crystal; symmetry; method; cell volume per atom [Å3/atom]
CsInI3; R-3; GGA-PBEsol; 43.5
Ba2Ru3O8; C2/m; GGA-PBEsol; 14.5